Calculated properties

| Formula | System | Theory | Remark | Solution energy (taking up rutile SnO2 and giving off monoclinic ZrO2) [eV per Sn] | Δ(E_vac,near − E_vac,far) on doping (faces near to and far from the dopants) [eV] |
|---|---|---|---|---|---|
| free-standing (100) slab of polar orthorhombic (Pca21) ZrO2 with 6 cation layers | polar axis c, 1 by 2 supercell, bare, Sn_Zr doping at 1 per 51 Å² cell, dopants in the subsurface cation layer | r2SCAN+rVV10 | not checked against measurements | 0.208 | 0.19 |